First-principles data

| Formula | Symmetry | Functional | Result |
|---|---|---|---|
| Hf-Ti-Zn compound HfTiZn6 | P4/mmm | r2SCAN meta-GGA | plasma frequency ω_p 3.41 eV; rms band velocity at the Fermi level 3.36 ×10⁵ m/s; ρ_0 × λ 15.9 ×10⁻¹⁶ Ω m²; minimum plasma energy ħω_p 3.09 eV; largest principal value of ω_p 3.56 eV; product of bulk resistivity and mean free path (ρ_0λ) along the optimal axis 14.8 ×10⁻¹⁶ Ω m² |
| Ti-Al-Bi compound Ti6AlBi2 | P-62m | r2SCAN meta-GGA | mean atomic volume 19.2 A^3/atom |
| Yb-Be compound YbBe13 | Fm-3c | r2SCAN meta-GGA | incompressibility 107 GPa |
| Ba5Mo2N7 (barium molybdenum nitride) | P-1 | r2SCAN meta-GGA | single-crystal elastic constant C44 30.8 GPa; single-crystal elastic constant C55 20.9 GPa; single-crystal elastic constant C66 30.9 GPa; single-crystal elastic constant C14 3.8 GPa; single-crystal elastic constant C15 7.2 GPa; single-crystal elastic constant C16 -3.3 GPa |
| PdTeS | P3m1 | r2SCAN+rVV10 | average Pd Bader charge 0.11 e; average Te Bader charge 0.43 e; average S Bader charge -0.54 e |
| Y-Ni-Pb compound YNiPb | Pnma | r2SCAN meta-GGA | DOS at E_F 0.49 per eV per atom |
| MgPd4Sb2 | P4/mmm | r2SCAN meta-GGA | average Mg Bader charge 1.62 e; average Pd Bader charge -0.54 e; average Sb Bader charge 0.26 e |
| Ca2AgFeO3Se | P4/nmm | r2SCAN meta-GGA | incompressibility 98 GPa |